Computed values

Q: What does transition-state theory on rev-vdW-DF2//r2SCAN+rVV10 give for the reaction AsH3(g) → AsH2* + H* (dissociative adsorption) at the two atoms of one dimer (bare Si and bare Si) on clean Si(001)-2x1 with its in-plane lattice constant changed by −3.0% (2.22 nm² supercell) (remark: r2SCAN+rVV10 missed its lab check on barriers)?
A: The base-10 logarithm of the per-site rate (s⁻¹, per free site) of barrier crossing from the gas at 1 Torr and 400 °C is 3.9, the base-10 logarithm of the per-site rate (s⁻¹, per free site) of barrier crossing from the gas at 1 Torr and 600 °C is 3.6, the base-10 logarithm of the per-site rate (s⁻¹, per free site) of barrier crossing from the gas at 1 Torr and 800 °C is 3.5, the base-10 logarithm of the per-site rate (s⁻¹, per free site) of barrier crossing from the gas at 1 Torr and 1000 °C is 3.4, the log10(k/s⁻¹) from the adsorbed state at 400 °C is 8.6 and the log10(k/s⁻¹) from the adsorbed state at 600 °C is 9.5.

Q: What does transition-state theory on rev-vdW-DF2//r2SCAN+rVV10 give for the etch step (*O)3SiF + HF(g) → (*O)2SiF2 + *OH (HF breaking the Si-O back bond) on a-SiO$_{2}$ with 4.1 OH/nm² (initial first coordination shell of one Si: F at 1.59 Å and O at 1.60, 1.63, 1.63 Å, in-plane cell area 1.45 nm²) (remark: r2SCAN+rVV10 missed its lab check on barriers; one patch of a glass that a learned potential made; one site of one small amorphous model; the reference surface relaxed to a lower form; the surface is metastable, as it has a lower form)?
A: The log10 of the rate per empty site in s⁻¹ for gas-phase reactant at 1 Torr crossing the barrier at 25 °C is -7.0, the log10 of the rate per empty site in s⁻¹ for gas-phase reactant at 1 Torr crossing the barrier at 250 °C is -2.9, the log10 of the rate per empty site in s⁻¹ for gas-phase reactant at 1 Torr crossing the barrier at 600 °C is -0.6, the log10(k/s⁻¹) from the adsorbed state at 25 °C is -6.1, the log10(k/s⁻¹) from the adsorbed state at 250 °C is 1.8 and the log10(k/s⁻¹) from the adsorbed state at 600 °C is 5.9.

Task: estimate the transition-state theory on RPBE//r2SCAN+rVV10 result for the reaction SiH3Cl(g) → SiH2Cl* + H* (dissociative adsorption; SiH2Cl goes to the Ge atom and H to the Si atom) at the two atoms of one dimer (bare Si and bare Ge) on clean Si(001)-(2×1) surface (2.36 nm² supercell) (remark: r2SCAN+rVV10 missed its lab check on barriers).
Answer: base-10 logarithm of the per-site rate (s⁻¹, per free site) of barrier crossing from the gas at 1 Torr and 400 °C -1.5, base-10 logarithm of the per-site rate (s⁻¹, per free site) of barrier crossing from the gas at 1 Torr and 600 °C -0.7, base-10 logarithm of the per-site rate (s⁻¹, per free site) of barrier crossing from the gas at 1 Torr and 800 °C -0.2 and base-10 logarithm of the per-site rate (s⁻¹, per free site) of barrier crossing from the gas at 1 Torr and 1000 °C 0.2

Task: estimate the transition-state theory on HSE06-D3(BJ)//r2SCAN+rVV10 result for the etch step (*Ge)2(*GeH)GeH + NH3(g) → (*Ge)2GeH(NH2) + *GeH2 (NH3 breaking the Ge-Ge dimer bond) on Ge(100)-(2×1), with one H on each dimer atom (1.28 nm² cell) (remark: r2SCAN+rVV10 missed its lab check on barriers).
Answer: log10 reaction rate (s⁻¹ per free site, from gas, 1 Torr, 25 °C) -12.1, log10 reaction rate (s⁻¹ per free site, from gas, 1 Torr, 250 °C) -5.4, log10 reaction rate (s⁻¹ per free site, from gas, 1 Torr, 600 °C) -1.8, log10(k/s⁻¹) for barrier crossing from the adsorbed state at 25 °C -6.1 and log10(k/s⁻¹) for barrier crossing from the adsorbed state at 250 °C 1.5

Q: What does transition-state theory on HSE06-D3(BJ)//r2SCAN+rVV10 give for the reaction SiCl2(g) + CH3* → CH2(SiHCl2)* (insertion in a surface bond) at a surface C atom on otherwise hydrogen-covered 4H-SiC(000$\bar{1}$) (co-adsorbed H on an adjacent C, slab supercell with 0.98 nm² surface area per side) (remark: not checked against measurements)?
A: The base-10 logarithm of the per-site rate (s⁻¹, per free site) of barrier crossing from the gas at 1 Torr and 1100 °C is -3.4, the base-10 logarithm of the per-site rate (s⁻¹, per free site) of barrier crossing from the gas at 1 Torr and 1350 °C is -2.5, the base-10 logarithm of the per-site rate (s⁻¹, per free site) of barrier crossing from the gas at 1 Torr and 1600 °C is -1.8, the log10(k/s⁻¹) from the adsorbed state at 1100 °C is 5.5 and the log10(k/s⁻¹) from the adsorbed state at 1350 °C is 6.6.

Task: estimate the transition-state theory on RPBE//r2SCAN+rVV10 result for the etch step (*N)3SiF + COF2(g) → (*N)2SiF2 + *N(COF) (COF2 breaking the Si-N back bond) on amorphous Si$_{3}$N$_{4}$ with F and NH surface densities of 4.3 and 4.3 nm⁻², respectively (site: Si, initial bonds: F 1.58 Å, N 1.73 Å, N 1.77 Å, N 1.80 Å, bond broken: 1.77 Å, cell area: 1.16 nm²) (remark: r2SCAN+rVV10 missed its lab check on barriers; its edge-sharing tetrahedra may be unusually reactive; one patch of a glass that a learned potential made; one site of one small amorphous model; the surface is metastable, as it has a lower form).
Answer: log10 reaction rate (s⁻¹ per free site, from gas, 1 Torr, 25 °C) -26.7, log10 reaction rate (s⁻¹ per free site, from gas, 1 Torr, 250 °C) -15.2 and log10 reaction rate (s⁻¹ per free site, from gas, 1 Torr, 600 °C) -9.0

Task: estimate the transition-state theory on RPBE//r2SCAN+rVV10 result for the ligand transfer F* + HCl → Cl* + HF, which hands Cl to a top La atom (originally bonded to 9 F) on (0001) facet of LaF$_{3}$ (1.33 nm² supercell) (remark: r2SCAN+rVV10 missed its lab check on barriers; the products lie above the transition state).
Answer: log10 of the rate per empty site in s⁻¹ for gas-phase reactant at 1 Torr crossing the barrier at 250 °C -0.1 and log10 of the rate per empty site in s⁻¹ for gas-phase reactant at 1 Torr crossing the barrier at 350 °C 0.3

Q: What does transition-state theory on ωB97M-V//r2SCAN+rVV10 give for the etch step HCl(g) → Cl (on 1 Ti) + H (on 1 O) (HCl splitting its H-Cl bond, starting over Ti and O) on hydroxylated anatase TiO$_{2}$(001) bearing 4.7 terminal OH groups per nm² (1.28 nm² supercell) (remark: not checked against measurements)?
A: The log10 of the rate per empty site in s⁻¹ for gas-phase reactant at 1 Torr crossing the barrier at 25 °C is 2.0, the log10 of the rate per empty site in s⁻¹ for gas-phase reactant at 1 Torr crossing the barrier at 250 °C is 2.4, the log10 of the rate per empty site in s⁻¹ for gas-phase reactant at 1 Torr crossing the barrier at 600 °C is 2.7, the log10(k/s⁻¹) from the adsorbed state at 25 °C is 7.3, the log10(k/s⁻¹) from the adsorbed state at 250 °C is 9.3 and the log10(k/s⁻¹) from the adsorbed state at 600 °C is 10.4.

Q: What does transition-state theory on r2SCAN+rVV10 give for the reaction AsH3(g) → AsH2* + H* (dissociative adsorption; AsH2 goes to the Ge atom and H to the Sn atom) at neighbouring atoms of two dimers in one row (bare Ge and bare Sn) on clean Ge(001)-(2×1) surface (2.56 nm² supercell) (remark: this method missed its lab check on barriers)?
A: The base-10 logarithm of the per-site rate (s⁻¹, per free site) of barrier crossing from the gas at 1 Torr and 300 °C is 4.1, the base-10 logarithm of the per-site rate (s⁻¹, per free site) of barrier crossing from the gas at 1 Torr and 400 °C is 3.8 and the base-10 logarithm of the per-site rate (s⁻¹, per free site) of barrier crossing from the gas at 1 Torr and 500 °C is 3.6.